Ga<sub>2</sub>BAs<sub>3</sub> (Imm2, #44) (-3% biaxial strain parallel to (010)) was studied in DFT-LDA, where its E<sub>strain</sub> equals 22.05 meV atom⁻¹ and its mean biaxial stress (tension positive) equals -6.447 GPa.

Pt<sub>10</sub>Tl<sub>2</sub>AsP (Pmmm, #47) (uniaxial [100] strain of -2.4%) was studied in PET-OMAD-S (machine-learned potential), where its volume per atom equals 16.1 Å^3/atom.